r²SCAN + T-matrix and Boltzmann transport gives a Nb-on-C substitution (NbC) in β-SiC (charge state +3, off-site Nb (interstitial–vacancy-like), free-carrier scattering neglected, defect concentration 1×10²⁰ cm⁻³) (remark: this method missed its lab check on dopants that give free carriers; the defect's scattering is probably a little low; may not be converged in the phonon mesh) a lattice thermal conductivity at 300 K (with only the defect's force-constant change) of 200 W/(m K).